First-principles data

Q: What does GGA-PBEsol give for Y3ScO6 [No. 146] (-0.5% (10-10) biaxial strain)?
A: The (10-10) out-of-plane strain is 0.446 %.

Q: What does PBE+U give for Li2Mn2Al2O7 [No. 163]?
A: The magnetization M is 0.61 μB per atom.

Q: What does r²SCAN give for Cs2AuYI6 [No. 123]?
A: The formation energy from the elements is -1.46 eV per atom.

Task: estimate the r²SCAN result for Y2GeSiO7 [No. 8] (+3% [001] uniaxial strain).
Answer: lattice parameter along the a axis 6.898 Å, b-axis length 8.955 Å, c 4.993 Å, mass density 4.301 g cm⁻³, average distance from each atom to its closest neighbor 1.783 Å and minimum first-shell distance around Ge 1.739 Å

Task: estimate the r²SCAN result for Ba3BPO3 [P63/mmc] (+2% biaxial strain in the (0001) plane).
Answer: lowest optical phonon frequency at Γ (imaginary shown as negative) 44.58 cm-1, ⟨ε_∞⟩ 4.688 and directionally averaged long-wavelength refractive index 2.165

Q: What does GGA-PBEsol give for antiperovskite Cu3PdN (+3% (110) biaxial strain)?
A: The density of states within about 0.2 eV of the Fermi energy is 0.122 states/eV per atom, the E(ε) − E(0) is 16.72 meV atom⁻¹ and the avg. in-plane stress (+ = tension) is 7.934 GPa.

Task: estimate the GGA-PBE result for Au2CuSn3 [No. 12].
Answer: volume per atom 22.3 Å³ per atom

Task: estimate the GFN1-xTB (tight binding) result for ordered Ga0.5Al0.5P0.25As0.75 [No. 8] (-2% [100] uniaxial strain).
Answer: volume per atom 22.2 Å³ per atom

Q: What does HSE give for Pb2TiSnO6 [No. 139]?
A: The calculated band gap is 3.78 eV.

Task: estimate the SevenNet-l3i5 (machine-learned potential) result for Cs2AgYCl6 [Fm-3m] (+1% biaxial strain in the (001) plane).
Answer: volume per atom 32.3 Å³ per atom

Q: What does MACE-MPA-0 (machine-learned potential) give for ZnBi2PbO6 [No. 146]?
A: The formation energy from the elements is -1.28 eV per atom.

Task: estimate the PET-OMat-S (machine-learned potential) result for MgMnZnN3 [No. 9].
Answer: volume per atom 11.8 Å³ per atom